Simulation summary

| formula | space group | system | functional | remark | result |
|---|---|---|---|---|---|
| Fe4 Mn1 Ni2 Pt1 | Cm | - | DFT-LDA | - | net magnetic moment μ 1.86 μB per atom |
| La6IrCo | R-3 | - | optPBE-vdW | doubtful: it includes the strain energy of another functional's geometry | E<sub>f</sub> -0.28 eV/atom |
| Ba2 Mn1 O6 U1 | Fm-3m | - | HSE06 hybrid DFT | doubtful | theoretical maximum bandgap in the neighbourhood of the Fermi energy 1.765 eV |
| Mn2 O6 Zn1 | P-31m | neutral missing Mn atom (VMn), 27-atom cell, from the pure elements | r2SCAN meta-GGA | doubtful | E<sub>f</sub> 9.88 eV |
| SmCuSb2 | P4/nmm | (100) surface, 4.3 Å film | PBEsol+SOC | - | work function Φ 3.69 eV |
| In2 O6 Sn1 Zn1 | R3 | Sn-site Ge (GeSn), 1 in 7 | rMS-RPBEl | doubtful: it includes the strain energy of another functional's geometry | substitution energy E<sub>sub</sub> 0.07 eV |
| Nb1 Pt3 Ti2 (001) | Imma | 17.7 Å film | GAM | doubtful: it includes the strain energy of another functional's geometry | surface energy σ 2.39 J/m² |
| Al3 As4 In2 P1 (010) | Cm | 6.1 Å film | r2SCAN+SOC | doubtful: it includes the strain energy of another functional's geometry | surface energy σ 0.80 J/m² |
| Cu1 In4 Mg1 | I4/mcm | Mg-site Li (LiMg), 1 in 4 | HSE06 hybrid DFT | - | substitution energy E<sub>sub</sub> -0.43 eV |
| Al1 Fe2 | P-3m1 | - | DFT-LDA | - | E<sub>f</sub> -0.24 eV/atom |
| 2H-tin(IV) sulfide | - | Sn-site Au (AuSn), 1 in 9 | rVV10 | - | substitution energy E<sub>sub</sub> 1.86 eV |
| Hf2MoN3 | P-6m2 | - | r2SCAN meta-GGA | - | a 3.045 Å; lattice constant c 16.53 Å |